* Pd3CuH2 (Cmmm): the RPA on the volume (on r2SCAN's orbitals) V_RPA 10.33 Å³ per atom
* FeTh2N3 (Immm): the RPA on the volume (on r2SCAN's orbitals) V_RPA 14.58 Å³ per atom